First-principles data

the (100) Mn3Al2B2 surface (Cmmm) (7.1 Å film) was studied in DFT-r2SCAN, where its calculated E_gap equals 0.00 eV. orthorhombic NiSe2 was studied in HISS+SOC, where its calculated E_gap equals 0.00 eV. Within DFT (LDA), the (10-10) CaMgPt2Al2 surface (P-3m1) (11.4 Å film) is found to have a calculated E_gap of 0.00 eV. A (10-10)-oriented film of Nb4V2C3 (about 9 Å thick ({11-20} on the underlying hexagonal axes), with Ta for the outermost Nb) was studied in DFT-r2SCAN, where its calculated E_gap equals 0.00 eV. the (101) ZrCr2Al4 surface (I4/mmm) (11.8 Å film) was studied in r2SCAN-L, where its calculated E_gap equals 0.00 eV. the (110) YNb2Ru3 surface (P4/mmm) (4.4 Å film) was studied in DFT-HSE06, where its calculated E_gap equals 0.00 eV. Within HSEsol, the (100) La3Al2Sn2 surface (Immm) (8.8 Å film) is found to have a calculated E_gap of 0.00 eV. Within DFT (LDA), a sheet of PtSSe (P-3m1) (1 layer) is found to have a calculated E_gap of 1.46 eV. Within HISS, the (11-20) NaO surface (P63/mmc) (9.2 Å film) is found to have a calculated E_gap of 3.83 eV. The (10-10) surface of layered LiMoO2 (R-3m) (4.8 Å film) was studied in DFT-r2SCAN, where its calculated E_gap equals 0.00 eV. Within DFT-PBEsol, a (0001)-oriented film of Pd3Ni (about 9 Å thick, with Zn for the outermost Pd) is found to have a calculated E_gap of 0.00 eV. the (100) Rh4CoNi5 surface (C2/m) (6.4 Å film) was studied in r2SCAN+rVV10, where its calculated E_gap equals 0.00 eV. the (110) ordered In0.2Ga0.4Al0.4N surface (I4mm) (8.6 Å film) was studied in DFT (LDA), where its calculated E_gap equals 0.81 eV. A (100)-oriented film of CuFeSb (about 8 Å thick, with Ag for the outermost Cu) was studied in DFT-HSE06, where its calculated E_gap equals 0.00 eV. Rb2LaOsO6 (Fm-3m) was studied in HSE12s, where its calculated E_gap equals 0.00 eV. the (101) LaPd4In2 surface (I4/mmm) (4.4 Å film) was studied in optB88-vdW, where its calculated E_gap equals 0.00 eV. Within rVV10, a free-standing 2D crystal of Hf2Pt3S7Se3 (Cm) (2 layers) is found to have a calculated E_gap of 0.56 eV. Within HSE12s, LaBiO2Se (P21/m) is found to have a calculated E_gap of 3.09 eV. Sr2Ni2Sb2N (P-1) was studied in DFT-HSE06, where its calculated E_gap equals 0.00 eV. Within DFT-r2SCAN, a (100)-oriented film of CaMgPt2Al (about 10 Å thick, with Zn for the outermost Al) is found to have a calculated E_gap of 0.00 eV. Within TASK, Sc5Zn4Al (P4/mmm) is found to have a calculated E_gap of 0.00 eV. Within DFT-r2SCAN, the (101) MoSi2-type Au2Al surface (12.4 Å film) is found to have a calculated E_gap of 0.00 eV. When bulk Au2Al (phase not stated) is measured, the band gap is 0 eV (metallic, no gap). NbMo (Fd-3m) was studied in HISS, where its calculated E_gap equals 0.00 eV. the (100) SrNi2ZnF8 surface (Cmmm) (10.2 Å film) was studied in HSEsol, where its calculated E_gap equals 4.64 eV.